Q: What does RPBE//rev-vdW-DF2 give for TiCl on N/Ti-terminated TiN(100) (remark: the same calculation in rev-vdW-DF2 missed its lab check)?
A: The formation energy (against Ti(s), HCl(g) and H2(g)) is -0.10 eV.

Task: estimate the harmonic transition-state theory on r2SCAN+rVV10//rev-vdW-DF2 result for the step in which adsorbed CoCl2 and adsorbed Zn react to give adsorbed CoCl and adsorbed ZnCl on Co(0001) (remark: the same calculation in rev-vdW-DF2 missed its lab check on barriers; the saddle is only one stage's, and another may be higher; DFT didn't follow the whole path; the saddle is mainly another motion than the bond's breaking).
Answer: log10 of the forward rate constant in s⁻¹ (200 °C, per site at unit coverages) 11.1, log10 of the forward rate constant in s⁻¹ (300 °C, per site at unit coverages) 11.4, log10 of the forward rate constant in s⁻¹ (400 °C, per site at unit coverages) 11.6 and log10 of the backward rate constant in s⁻¹ (300 °C, per site at unit coverages) 11.7

Q: What does r2SCAN give for wurtzite AlN co-doped with Mg (16.7% of cation sites) and Hf (16.7% of cation sites) (single-domain (0001) epitaxial film, -3% biaxial strain, alloy modeled by one Al32Mg8Hf8N48 SQS) (remark: the same calculation in r2SCAN+rVV10 missed its lab check)?
A: The piezoelectric constant d33,f of a clamped film (along its normal) is 4.57 pm/V.

Task: estimate the r2SCAN result for substitutional N at the O site in a-InGaZnO with In:Ga:Zn = 1:4:1 (remark: a learned potential made the glass; not checked against measurements, and a related check on crystals missed).
Answer: standard deviation over sites of the reaction energy of filling the O vacancy (from ½N2, charge 0 when empty and -1 when filled, Fermi level at the conduction band minimum) 0.51 eV and standard deviation over sites of the reaction energy of filling the O vacancy (from ½N2, charge +2 when empty and -1 when filled, Fermi level at the conduction band minimum) 0.69 eV

Task: estimate the PBE0-D3(BJ)//ωB97X-D3(BJ) result for gaseous ZnEtCl (name: chloro(ethyl)zinc) (remark: not checked against measurements).
Answer: adiabatic ionization energy 9.40 eV, adiabatic electron affinity 0.23 eV and anion vertical detachment energy 1.24 eV

Task: estimate the PBEsol result for w-BeO with a 180° domain wall on (10-10) (zigzag IDB*) (remark: not checked against measurements).
Answer: wall energy 222.7 mJ/m², barrier for the whole wall to move one step 485.9 mJ/m² and change in polarization across the wall 247.4 μC/cm²

Task: estimate the r2SCAN + T-matrix and Boltzmann transport result for Pt on C's site in C (space group Fd-3m) (charge +1, 1 unpaired electron, no free-carrier scattering) (remark: this method missed its lab check on dopants that give free carriers; leaves out scattering by the defect's spin or reorientation; rough, as its electronic state depends on the k-points; the force constants are rough).
Answer: threshold defect concentration (lowering the lattice thermal conductivity at 300 K by 10%) 8.2e+17 cm⁻³ and threshold defect concentration (lowering the lattice thermal conductivity at 300 K by 50%) 1.2e+19 cm⁻³

Q: What does transition-state theory on optB88-vdW//r2SCAN+rVV10 (no better than guessing on published processes) give for the initial uptake of bis(cyclopentadienyl)ruthenium with no inhibitor on bare platinum(111) versus amorphous SiO2, OH coverage 4.1 nm⁻² (precursor pressure at the surface 10 Pa) (remark: r2SCAN+rVV10 missed its lab check on sticking probabilities; first steps on ideal surfaces, not a film's selectivity; one patch of a glass that a learned potential made; the slab has a lower form; this approach missed its lab check on selectivity; uptake on Pt(111) may be too high)?
A: The log10 of the uptake rate on Pt(111) over that on SiO2 (150 °C) is 14.4, the log10 of the uptake rate on Pt(111) over that on SiO2 (250 °C) is 11.6 and the log10 of the uptake rate on Pt(111) over that on SiO2 (350 °C) is 9.6.

Q: What does transition-state theory on rev-vdW-DF2//r2SCAN+rVV10 give for the reaction PH2(tBu) → C4H10P* + H* (by P-H scission, with the H going to the surface's O, opening one of the surface's Si-O bonds; PH2(tBu) = (tert-butyl)phosphine) on dried amorphous SiO2 surface exposing strained Si sites (free OH density 1.4 nm⁻²) (1.45 nm² surface unit cell, gas-phase pressure of 10 Pa) (remark: this method missed its lab check on sticking probabilities; one patch of a glass that a learned potential made; the slab has a lower form)?
A: The Arrhenius activation energy of the reaction from the adsorbed state (250 °C) is 0.86 eV, the log10 of the rate constant of the reaction from the adsorbed state in s⁻¹ (250 °C) is 4.8, the log10 of the reverse rate constant in s⁻¹ (250 °C) is 4.0 and the log10 of the forward rate per site in s⁻¹, ignoring the reverse reaction (250 °C) is 1.7.

Q: What does ωB97X-D3(BJ) give for gaseous MoO2Cl(OiPr)⁻ (doublet, anion of: chloro(isopropoxo)dioxomolybdenum)?
A: The largest O-Mo-O angle is 116 degrees.

Q: What does HSE06 ΔSCF on r2SCAN+rVV10 geometries give for a Zr atom (in C6H17N2OZr; bonded to 2 N and O, and to 2 O of the surface) of the adsorbed product of the step O-Zr(NEtMe)3* + H2O → O-Zr(NEtMe)2(OH)* + HNEtMe (earlier: Zr(NEtMe)4 binds at O-H and loses NEtMe as HNEtMe) on hydroxylated monoclinic ZrO2(-111) surface (4.5 bridging OH/nm²) (surface concentration Γ = 0.75 nm⁻²) (remark: not checked against measurements; the product may have lower forms; less sure for a transition metal in a compound)?
A: The core-level Zr 3d5/2 binding-energy shift (relative to Zr bonded to 4 N in gaseous Zr(NEtMe)4) is 0.44 eV.

Q: What does r2SCAN+rVV10 give for the ligand transfer F* + AlCl(CH3)2 → Cl* + AlF(CH3)2, which hands Cl to a top Ga atom (originally bonded to 3 F and 2 O; already with 2 Cl in place of as many F) on fluorinated β-Ga2O3(010) with 11.6 F/nm² (1.37 nm² slab cell) (remark: the surface is metastable, as it has a lower form)?
A: The zero-point correction to the activation barrier (from the adsorbed state) is 0.01 eV, the zero-point correction to the transition-state energy (relative to the separated reactants) is 0.06 eV and the zero-point correction to the adsorption energy before reaction is 0.05 eV.